{"formula": "α-quartz SiO2(0001) with 9.7 geminal silanols per nm²", "case": "etch step (*O)2SiF(OH) + HF(g) + NH3(g) → (*O)2SiF2 + H2O(g) + NH3(g) (HF replacing OH, with NH3 as the proton's relay), 1.44 nm² cell", "xc": "rev-vdW-DF2//r2SCAN+rVV10", "remark": "r2SCAN+rVV10 missed its lab check on barriers; a higher saddle may lie on the way; a lower adsorbed state, with the proton already passed, may exist; a proton is already shared or passed in the adsorbed state; the saddle covers only a later part of the step; the saddle may be that of another motion", "barrier height ΔE‡ above the adsorbed pre-reaction complex [eV]": 0.73, "ΔE_overall (maximum of later-state minus earlier-state energy, incl. desorption) [eV]": 1.41}
{"formula": "clean (100) surface of TiN", "case": "reaction [C2H3O2]* + Mo(C6H6)2 → [C2H3O2]Mo(C6H6)* + C6H6 at a full inhibitor layer of acetic acid (bound by AcOH → C2H3O2* + ½ H2; 5.6 per nm²), less one molecule per cell,, 1.78 nm² supercell", "xc": "rev-vdW-DF2//r2SCAN+rVV10", "remark": "not checked against measurements; from a constrained structure, not a true saddle", "barrier height measured from the adsorbed state [eV]": 3.62}
{"formula": "amorphous Al2O3 with 7.2 OH/nm²", "case": "reaction OH* + nPrCOOH → C4H7O2* + H2O (nPrCOOH = butanoic acid), 1.11 nm² supercell", "xc": "r2SCAN+rVV10", "remark": "this method missed its lab check on barriers; one patch of a glass that a learned potential made; the slab has a lower form", "barrier height measured from the adsorbed state [eV]": 0.55, "transition-state level, with the zero of energy at the separated reactants [eV]": -1.00}
{"formula": "clean β2(2×4) reconstruction of GaAs(001)", "case": "reaction 2 P (top layer) → P2(g) + a dimer vacancy (desorption of a group V dimer) at the two atoms of one dimer (bare P and bare P), topmost dimer, cell area 2.55 nm²", "xc": "HSE06-D3(BJ)//r2SCAN+rVV10", "remark": "not checked against measurements; a lower path may exist; no saddle was found", "forward reaction barrier, E_a,fwd [eV]": 3.52}
{"formula": "Si(111) with every top Si atom bearing a single H", "case": "etch step (*Si)SiH2Cl → *SiH + SiHCl(g) (SiHCl leaving), 1.15 nm² surface cell", "xc": "rev-vdW-DF2//r2SCAN+rVV10", "remark": "r2SCAN+rVV10 missed its lab check on barriers; the products lie above the transition state; the saddle covers only part of the step", "ΔE‡ [eV]": 1.67, "max_(i<j) (E_j − E_i) along the reaction path, including desorption [eV]": 2.26}
{"formula": "otherwise H-covered Si(001)-2×1 with rebonded SB steps", "case": "reaction AsH3(g) → AsH2* + H* (dissociative adsorption; AsH2 goes to the Si atom and H to the Ge atom) at two neighbouring rebonded atoms at a step's foot (bare Si and bare Ge), 4.73 nm² cell", "xc": "rev-vdW-DF2//r2SCAN+rVV10", "remark": "r2SCAN+rVV10 missed its lab check on barriers", "ΔE‡ (from the adsorbed state) [eV]": 0.08, "ΔE‡ measured from the infinitely separated reactants [eV]": -0.87, "reverse activation energy [eV]": 1.44}
{"formula": "NH2/NH-terminated β-Si3N4(10-10) (4.5 NH2/nm², 4.5 NH/nm²)", "case": "etch step (*N)3Si(NH2) + HF(g) → (*N)3SiF + NH3(g) (HF replacing NH2, with a neighbouring group of the surface as the proton's relay), 1.32 nm² surface cell", "xc": "rev-vdW-DF2//r2SCAN+rVV10", "remark": "r2SCAN+rVV10 missed its lab check on barriers; a higher saddle may lie on the way; the saddle covers only part of the step", "barrier height ΔE‡ above the adsorbed pre-reaction complex [eV]": 0.61, "transition-state energy minus the sum of the isolated reactant energies [eV]": -0.26, "reverse barrier height measured from the adsorbed product state [eV]": 1.14}
{"formula": "H/Ge(001)-(2×1), H-covered everywhere but the reaction site", "case": "reaction SiH2Cl* → SiH* + HCl(g) (elimination from an adsorbed fragment; the group's Cl leaves with one of its own H atoms) at the two atoms of one dimer (Ge-SiH2Cl and Ge-H), 2.56 nm² surface cell", "xc": "HSE06-D3(BJ)//r2SCAN+rVV10", "remark": "not checked against measurements", "ΔE‡ (from the start of the path) [eV]": 2.94, "activation energy of the reverse reaction starting from the adsorbed products [eV]": 0.51}
{"formula": "W(110) with 3.5 F per nm² on its terrace", "case": "etch step *WOF3 + *F → WOF4(g) (the W is an adatom, and takes F from the terrace), 1.13 nm² cell", "xc": "RPBE//r2SCAN+rVV10", "remark": "not checked against measurements; a higher saddle may lie on the way", "ΔE‡ [eV]": 1.02, "reverse activation barrier relative to an intermediate [eV]": 0.20, "max_(i<j) (E_j − E_i) along the reaction path, including desorption [eV]": 2.24}
{"formula": "Mo(110) surface, no adsorbates or surface termination groups", "case": "reaction OMe* → O* + CH3* (ligand's decomposition on a metal; following MeOH → OMe* + H), 1.12 nm² surface cell", "xc": "rev-vdW-DF2//r2SCAN+rVV10", "remark": "a structure isn't fully relaxed", "forward reaction barrier, E_a,fwd [eV]": 1.18, "reverse activation energy [eV]": 2.59}
{"formula": "amorphous SiN:H containing 20 at.% hydrogen (modeled as Si44N62H26)", "case": "reaction Si-H + H2S → Si-SH + H2 of one molecule with one Si-H bond, reaction at the bond whose TS lies lowest of those examined", "xc": "r2SCAN+rVV10", "remark": "barely checked against measurements; the glass is a bond-switching model; probably about 0.2 eV too low, to judge by coupled cluster on molecules", "activation energy E_a from the lowest-energy pre-reaction state at the bond [eV]": 1.85}
{"formula": "hydroxylated (-111) surface of monoclinic HfO2, bearing 2.3 terminal and 2.3 bridging OH groups per square nanometre", "case": "reaction O-H* + MoF6 → O-MoF5* + HF (first ligand exchange), 1.31 nm² surface cell", "xc": "ωB97M-V//r2SCAN+rVV10", "remark": "r2SCAN+rVV10 missed its lab check on barriers; other bonds change too", "ΔE‡ (from the adsorbed state) [eV]": 0.96, "ΔE‡ measured from the infinitely separated reactants [eV]": -1.88, "activation energy of the reverse reaction starting from the adsorbed products [eV]": 0.74}
{"formula": "Cu2O(100) slab with 5.6 bridge-bonded OH per nm² (native Cu oxide model)", "case": "reaction O-H* + MoCl5 → O-MoCl4* + HCl at a full inhibitor layer of (dimethylamino)trimethylsilane (bound by SiMe3(NMe2) + H* → SiC3H9* + C2H7N; 2.8 per nm²), 1.43 nm² supercell", "xc": "r2SCAN+rVV10", "remark": "not checked against measurements; an unconfirmed saddle; its electronic state is in doubt; the adsorbed precursor is ionized, so this holds only at about one per cell", "barrier height measured from the adsorbed state [eV]": 2.05}
{"formula": "bare Ru(0001)", "case": "reaction C4H10O3P* + H2 → BuPO3H2 + H* at a full inhibitor layer of butylphosphonic acid (bound by BuPO3H2 → PC4H10O3* + ½ H2; 5.7 per nm²), 1.57 nm² cell", "xc": "r2SCAN+rVV10", "remark": "this method missed its lab check on layers' densities and losses; includes a rearrangement of the surface", "barrier height measured from the adsorbed state [eV]": 0.77}
{"formula": "GaP(001)-(2×2), H-covered", "case": "reaction InCH3(g) + H* → InH(CH3)* (insertion in a surface bond) at a surface P atom, every dimer bearing a single H, lateral cell area of 1.18 nm²", "xc": "HSE06-D3(BJ)//r2SCAN+rVV10", "remark": "not checked against measurements", "ΔE‡ (from the adsorbed state) [eV]": 0.67, "ΔE‡ measured from the infinitely separated reactants [eV]": -0.15, "reverse activation energy [eV]": 1.22, "overall energy barrier (largest rise from any state to a later one) [eV]": 0.67}
{"formula": "AlN (10-10) facet with one Al–NH2 bond per top Al and one N–H bond per top N", "case": "reaction NH2* + H2S → SH* + NH3 (surface group's replacement), 0.93 nm² supercell", "xc": "RPBE//r2SCAN+rVV10", "remark": "not checked against measurements", "activation barrier (from an intermediate) [eV]": 1.26, "energy of the activated complex with the isolated reactants taken as zero [eV]": 1.31, "E_a,rev (from adsorbed products) [eV]": 1.45, "effective activation barrier E_eff (maximum height of any state above any preceding state, desorption included) [eV]": 1.31}
{"formula": "H12Si108 model of a-Si:H with 10% H", "case": "reaction Si-Si + H2 → Si-H + H-Si of one molecule with one Si-Si bond, arithmetic mean across 3 typical bonds", "xc": "r2SCAN on r2SCAN+rVV10 geometries", "remark": "barely checked against measurements; a learned potential made the glass; probably about 0.2 eV too low, to judge by coupled cluster on molecules", "activation energy E_a from the lowest-energy pre-reaction state at the bond [eV]": 1.87}